Ba2Ag4Bi3Sb (C222), Mn-for-Bi substitution (Mn_Bi) (5-fold site), 1 in 9 | PBEsol (remark: doubtful) | energy of substitution 2.36 eV
zinc-blende InSb, S-for-Sb substitution (S_Sb), 1 in 16 | PBEsol | energy of substitution -0.40 eV
La2PoH4 (R-3m), I-for-Po substitution (I_Po), 1 in 4 | PBEsol | energy of substitution -0.13 eV
Ir2CoNiAl4 (P4/mmm), Ag-for-Ni substitution (Ag_Ni), 1 in 4 | HSE06 (remark: doubtful) | energy of substitution 1.66 eV
RuPtNi2Al4 (P4/mmm), Cu-for-Ni substitution (Cu_Ni) (site 1 of 2), 1 in 8 | SOGGA | energy of substitution 0.81 eV
Au2Cu4Sn3Bi3 (P3m1), Zn substituting for Au (next to 6 Bi and 2 Cu), 1 in 6 | PBEsol (remark: doubtful) | energy of substitution 0.30 eV
RbKAuSb (Amm2), Te substituting for Sb (10-fold site), 1 in 8 | MACE-MPA-0 (machine-learned potential) | energy of substitution -0.76 eV
ordered Mg0.5Zn0.5Sc (P4mm), Al-for-Zn substitution (Al_Zn), 1 in 8 | OFR2 (remark: doubtful: it includes the strain energy of another functional's geometry) | energy of substitution -0.10 eV
ordered Ga0.5Al0.5Te (P-6m2), Si-for-Ga substitution (Si_Ga), 1 in 8 | r²SCAN+D3(BJ) | energy of substitution 1.84 eV
InGa4P4As (Cm), Sn-for-Ga substitution (Sn_Ga) (site 3 of 4), 1 in 12 | AM05 (remark: doubtful: it includes the strain energy of another functional's geometry) | energy of substitution 1.70 eV
Cs2MoBr6 (Fm-3m), S-for-Br substitution (S_Br), 1 in 24 | r2SCAN (remark: doubtful: the cells may differ in a second way, such as a distortion that only some of them made, so their differences needn't come from the stated change) | energy of substitution 0.58 eV
ordered Ta0.25Nb0.75Al3 (P2/m), Ga-for-Al substitution (Ga_Al) (site 1 of 6), 1 in 24 | r²SCAN-L (remark: doubtful: it includes the strain energy of another functional's geometry) | energy of substitution 0.17 eV
Sr3Sc2Cu2O5Se2 (I4/mmm), Bi-for-Se substitution (Bi_Se), 1 in 4 | r2SCAN | energy of substitution 2.61 eV
eulytine (Bi4Si3O12), Ag-for-Si substitution (Ag_Si), 1 in 6 | r2SCAN | energy of substitution 11.81 eV
V2CS2 (R-3m), As-for-S substitution (As_S), 1 in 14 | HSE06+D3(BJ) (remark: doubtful: it includes the strain energy of another functional's geometry) | energy of substitution 1.21 eV
AgHg2BS4 (Pmn21), Tl-for-Hg substitution (Tl_Hg), 1 in 8 | SevenNet-0 (machine-learned potential) | energy of substitution -0.11 eV
AgIn3P2Te2 (P-4m2), Si-for-P substitution (Si_P), 1 in 8 | HSE06 | energy of substitution 1.59 eV
delafossite AgAlO2 (R-3m), Cd-for-Ag substitution (Cd_Ag), 1 in 7 | MACE-MPA-0 (machine-learned potential) | energy of substitution -0.20 eV
Ag2ZnGeTe4 (I-4), Ga-for-Ge substitution (Ga_Ge), 1 in 4 | SevenNet-l3i5 (machine-learned potential) | energy of substitution -0.67 eV
Fe5Ga (C2/m), In-for-Ga substitution (In_Ga), 1 in 4 | MACE-MPA-0 (machine-learned potential) | energy of substitution 1.42 eV
ThRh4B4 (P42/nmc), Gd-for-Th substitution (Gd_Th), 1 in 4 | MACE-MPA-0 (machine-learned potential) | energy of substitution 0.16 eV
AgCrTiS4 (P2/m), Cd-for-Cr substitution (Cd_Cr), 1 in 4 | optPBE-vdW (remark: doubtful: it includes the strain energy of another functional's geometry) | energy of substitution 2.10 eV
NbTi2Si2C5 (P3m1), Ga-for-Si substitution (Ga_Si) (site 1 of 2), 1 in 8 | PET-MAD-S 1.6 (machine-learned potential) | energy of substitution 1.00 eV
Bi2Sb2Se3Te3, I-for-Se substitution (I_Se) (3-fold site) in a sheet, 1 in 6 | HSE06 (remark: doubtful: it includes the strain energy of another functional's geometry) | energy of substitution 0.24 eV